- Lu₃O₄ (P-1): DFT-r2SCAN energy above the lowest-energy combination of other phases 45 meV/atom